Calculated properties

Task: estimate the r²SCAN+rVV10 result for cluster of 4 Pd atoms on Ta(110) (most stable configuration found, no reaction with the surface) (remark: this method missed its lab check).
Answer: energy gain per atom on clustering of isolated adatoms (positive if clustering is favourable) 0.04 eV, energy required to detach a single atom from the cluster onto the bare surface as an isolated adatom 0.10 eV, E_bind per atom, free-atom reference (positive = stable) 5.51 eV and reaction energy for dissociation into adsorbed fragments of 2 and 2 atoms 0.16 eV

Q: What does rev-vdW-DF2 give for a 5-atom Ta cluster on monolayer 1T-HfS2 (lowest form found, unreacted with the surface) (remark: the same calculation in r2SCAN+rVV10 missed its lab check)?
A: The energy gain per atom on clustering of isolated adatoms (positive if clustering is favourable) is 0.60 eV, the E_form per atom (vs. bulk metal) is 2.19 eV and the E_bind per atom, free-atom reference (positive = stable) is 6.07 eV.

Q: What does DFT (PBEsol) give for a 3-atom Bi cluster on bare tetragonal W2N(001), of the β-Mo2N type (lowest form found, unreacted with the surface) (remark: the same calculation in r2SCAN+rVV10 missed its lab check; the surface is metastable, as it has a lower form)?
A: The energy gain per atom on clustering of isolated adatoms (positive if clustering is favourable) is -0.57 eV and the E_bind per atom, free-atom reference (positive = stable) is 4.24 eV.

Task: estimate the r²SCAN+rVV10 result for Ru_2 supported on CH3-passivated Si(111), every top-layer Si atom capped by a single CH3 (most stable configuration found, no reaction with the surface) (remark: this method missed its lab check; may include a change of the surface itself; an atom lies within the surface; includes the cost of raising sunken adatoms to the surface; a much lower form may have been missed; rests on an intact structure that is metastable against reacting with the surface).
Answer: energy gain per atom on clustering of isolated adatoms (positive if clustering is favourable) -3.16 eV and energy required to detach a single atom from the cluster onto the bare surface as an isolated adatom -6.32 eV

Q: What does rev-vdW-DF2 give for aluminum cluster (n = 2) on a bare monoclinic-phase HfO2(-111) substrate (most stable configuration found, no reaction with the surface) (remark: the same calculation in r2SCAN+rVV10 missed its lab check; rests on an intact structure that is metastable against reacting with the surface)?
A: The energy gain per atom on clustering of isolated adatoms (positive if clustering is favourable) is 0.08 eV and the energy required to detach a single atom from the cluster onto the bare surface as an isolated adatom is 0.17 eV.

Q: What does r²SCAN+rVV10 give for a 3-atom Ta cluster on hydroxylated α-Al2O3(0001), with 15.3 bridging OH per nm² (lowest form found, unreacted with the surface) (remark: this method missed its lab check; rests on an intact structure that is metastable against reacting with the surface)?
A: The energy gain per atom on clustering of isolated adatoms (positive if clustering is favourable) is 2.51 eV, the energy required to detach a single atom from the cluster onto the bare surface as an isolated adatom is 4.17 eV, the E_form per atom (vs. bulk metal) is 4.30 eV and the E_bind per atom, free-atom reference (positive = stable) is 4.01 eV.

Task: estimate the r²SCAN+rVV10 result for a 4-atom Ir cluster on bare β-Si3N4(0001) (lowest form found, unreacted with the surface) (remark: this method missed its lab check; the surface is metastable, as it has a lower form).
Answer: energy gain per atom on clustering of isolated adatoms (positive if clustering is favourable) 0.27 eV, energy required to detach a single atom from the cluster onto the bare surface as an isolated adatom -0.36 eV, E_form per atom (vs. bulk metal) 1.31 eV, E_bind per atom, free-atom reference (positive = stable) 6.27 eV and reaction energy for dissociation into adsorbed fragments of 2 and 2 atoms -0.45 eV

Task: estimate the RPBE result for cluster of 5 Mo atoms on Mo(110) (most stable configuration found, no reaction with the surface) (remark: the same calculation in r2SCAN+rVV10 missed its lab check).
Answer: energy gain per atom on clustering of isolated adatoms (positive if clustering is favourable) 0.34 eV, energy required to detach a single atom from the cluster onto the bare surface as an isolated adatom 0.31 eV, E_form per atom (vs. bulk metal) 0.60 eV, E_bind per atom, free-atom reference (positive = stable) 5.05 eV and reaction energy for dissociation into adsorbed fragments of 3 and 2 atoms 0.61 eV

Q: What does rev-vdW-DF2 give for Ag4 cluster adsorbed on clean AlN(10-10) (most stable configuration found, no reaction with the surface) (remark: the same calculation in r2SCAN+rVV10 missed its lab check)?
A: The energy gain per atom on clustering of isolated adatoms (positive if clustering is favourable) is 0.69 eV, the energy required to detach a single atom from the cluster onto the bare surface as an isolated adatom is 1.06 eV, the E_form per atom (vs. bulk metal) is 0.63 eV, the E_bind per atom, free-atom reference (positive = stable) is 2.13 eV and the reaction energy for dissociation into adsorbed fragments of 2 and 2 atoms is 0.32 eV.

Task: estimate the DFT (PBEsol) result for a 6-atom Ag cluster on bare W-terminated WC(0001) (most stable configuration found, no reaction with the surface) (remark: the same calculation in r2SCAN+rVV10 missed its lab check; a larger cell may hold a lower, longer shape).
Answer: energy gain per atom on clustering of isolated adatoms (positive if clustering is favourable) 0.14 eV, energy required to detach a single atom from the cluster onto the bare surface as an isolated adatom 0.23 eV, E_form per atom (vs. bulk metal) -0.08 eV, E_bind per atom, free-atom reference (positive = stable) 3.16 eV, reaction energy for dissociation into adsorbed fragments of 4 and 2 atoms 0.49 eV and reaction energy for dissociation into adsorbed fragments of 3 and 3 atoms 0.48 eV

Q: What does RPBE give for 5-atom Ag cluster on the TiN(111) surface terminated with a monolayer of NH substituting for the next N layer (most stable configuration found, no reaction with the surface) (remark: the same calculation in r2SCAN+rVV10 missed its lab check; a larger cell may hold a lower, longer shape; an idealized termination)?
A: The energy gain per atom on clustering of isolated adatoms (positive if clustering is favourable) is 0.80 eV, the energy required to detach a single atom from the cluster onto the bare surface as an isolated adatom is 1.16 eV, the E_form per atom (vs. bulk metal) is 0.89 eV, the E_bind per atom, free-atom reference (positive = stable) is 1.13 eV and the reaction energy for dissociation into adsorbed fragments of 3 and 2 atoms is 1.15 eV.

Task: estimate the DFT (PBEsol) result for a 2-atom Sn cluster on bare MgO(100) (lowest form found, unreacted with the surface) (remark: the same calculation in r2SCAN+rVV10 missed its lab check).
Answer: energy gain per atom on clustering of isolated adatoms (positive if clustering is favourable) 1.03 eV and energy required to detach a single atom from the cluster onto the bare surface as an isolated adatom 2.07 eV

Q: What does DFT (PBEsol) give for a 4-atom copper cluster adsorbed on θ-TaN(0001) whose next N sites are all filled by NH (most stable configuration found, no reaction with the surface) (remark: the same calculation in r2SCAN+rVV10 missed its lab check; an idealized termination)?
A: The energy gain per atom on clustering of isolated adatoms (positive if clustering is favourable) is 0.37 eV, the energy required to detach a single atom from the cluster onto the bare surface as an isolated adatom is 0.44 eV, the E_form per atom (vs. bulk metal) is 1.68 eV, the E_bind per atom, free-atom reference (positive = stable) is 2.40 eV and the reaction energy for dissociation into adsorbed fragments of 2 and 2 atoms is 1.66 eV.

Task: estimate the HSE06+D3(BJ)//r²SCAN+rVV10 result for a supported W_4 cluster on a single layer of MoTe2 (most stable configuration found, no reaction with the surface) (remark: the same calculation in r2SCAN+rVV10 missed its lab check; an atom lies within the surface; includes the cost of raising sunken adatoms to the surface; rests on an intact structure that is metastable against reacting with the surface).
Answer: energy gain per atom on clustering of isolated adatoms (positive if clustering is favourable) -1.19 eV

Q: What does DFT (PBEsol) give for a 4-atom W cluster on monolayer 1T-PtSe2 (lowest form found, unreacted with the surface) (remark: the same calculation in r2SCAN+rVV10 missed its lab check; includes a reaction with the surface; rests on an intact structure that is metastable against reacting with the surface)?
A: The energy gain per atom on clustering of isolated adatoms (positive if clustering is favourable) is -1.53 eV.

Q: What does r²SCAN+rVV10 give for Ta5 cluster on defective freestanding 1L-MoS2, with 1 of every 16 top-face S atoms missing (most stable configuration found, no reaction with the surface) (remark: this method missed its lab check; each separated part has a vacancy of its own; rests on an intact structure that is metastable against reacting with the surface)?
A: The energy gain per atom on clustering of isolated adatoms (positive if clustering is favourable) is -0.35 eV, the energy required to detach a single atom from the cluster onto the bare surface as an isolated adatom is -0.54 eV and the reaction energy for dissociation into adsorbed fragments of 3 and 2 atoms is 0.72 eV.

Task: estimate the rev-vdW-DF2 result for the Mo_n cluster (n = 5) on silylated α-cristobalite SiO2(101) (OSiMe3 coverage 2.4 nm⁻², OH coverage 2.4 nm⁻²) (most stable configuration found, no reaction with the surface) (remark: the same calculation in r2SCAN+rVV10 missed its lab check; an atom lies within the surface; may include a change of the surface itself; rests on an intact structure that is metastable against reacting with the surface).
Answer: energy gain per atom on clustering of isolated adatoms (positive if clustering is favourable) 3.19 eV and energy required to detach a single atom from the cluster onto the bare surface as an isolated adatom 4.46 eV

Q: What does r²SCAN+rVV10 give for a supported Rh_6 cluster on a single layer of MoSe2 (most stable configuration found, no reaction with the surface) (remark: this method missed its lab check)?
A: The energy gain per atom on clustering of isolated adatoms (positive if clustering is favourable) is 0.97 eV, the energy required to detach a single atom from the cluster onto the bare surface as an isolated adatom is 1.71 eV, the E_form per atom (vs. bulk metal) is 2.13 eV and the E_bind per atom, free-atom reference (positive = stable) is 3.66 eV.

Q: What does rev-vdW-DF2 give for a 4-atom Ru cluster on bare wurtzite ZnO(10-10) (lowest form found, unreacted with the surface) (remark: the same calculation in r2SCAN+rVV10 missed its lab check; rests on an intact structure that is metastable against reacting with the surface; its magnetic state differs between methods)?
A: The energy gain per atom on clustering of isolated adatoms (positive if clustering is favourable) is 2.08 eV, the energy required to detach a single atom from the cluster onto the bare surface as an isolated adatom is 3.01 eV and the reaction energy for dissociation into adsorbed fragments of 2 and 2 atoms is 2.40 eV.

Q: What does r²SCAN+rVV10 give for Al_2 on monolayer h-BN (most stable configuration found, no reaction with the surface) (remark: this method missed its lab check)?
A: The energy gain per atom on clustering of isolated adatoms (positive if clustering is favourable) is 0.78 eV, the energy required to detach a single atom from the cluster onto the bare surface as an isolated adatom is 1.56 eV, the E_form per atom (vs. bulk metal) is 2.66 eV and the E_bind per atom, free-atom reference (positive = stable) is 1.08 eV.

Task: estimate the RPBE result for W3 cluster adsorbed on clean ZrN(100) (most stable configuration found, no reaction with the surface) (remark: the same calculation in r2SCAN+rVV10 missed its lab check).
Answer: energy gain per atom on clustering of isolated adatoms (positive if clustering is favourable) 1.28 eV, energy required to detach a single atom from the cluster onto the bare surface as an isolated adatom 1.79 eV, E_form per atom (vs. bulk metal) 2.85 eV and E_bind per atom, free-atom reference (positive = stable) 4.81 eV

Q: What does DFT (PBEsol) give for cluster of 4 Sn atoms on W(110) (most stable configuration found, no reaction with the surface) (remark: the same calculation in r2SCAN+rVV10 missed its lab check)?
A: The energy gain per atom on clustering of isolated adatoms (positive if clustering is favourable) is 0.17 eV, the energy required to detach a single atom from the cluster onto the bare surface as an isolated adatom is 0.22 eV and the reaction energy for dissociation into adsorbed fragments of 2 and 2 atoms is 0.15 eV.

Task: estimate the DFT (PBEsol) result for a 5-atom Au cluster on Ir(111) (lowest form found, unreacted with the surface) (remark: the same calculation in r2SCAN+rVV10 missed its lab check).
Answer: energy gain per atom on clustering of isolated adatoms (positive if clustering is favourable) 0.24 eV, E_form per atom (vs. bulk metal) 0.13 eV, E_bind per atom, free-atom reference (positive = stable) 3.60 eV and reaction energy for dissociation into adsorbed fragments of 3 and 2 atoms 0.58 eV

Task: estimate the r²SCAN+rVV10 result for a supported Mo_3 cluster on a single layer of WSe2 (most stable configuration found, no reaction with the surface) (remark: this method missed its lab check).
Answer: energy gain per atom on clustering of isolated adatoms (positive if clustering is favourable) 1.46 eV, E_form per atom (vs. bulk metal) 3.81 eV and E_bind per atom, free-atom reference (positive = stable) 2.18 eV